Interstitial Cr in HfO2 (Pca21) was studied in r²SCAN (remark: this charge state isn't settled), where its distance between Cr and its nearest neighbor O in the +6 charge state equals 1.74 Å.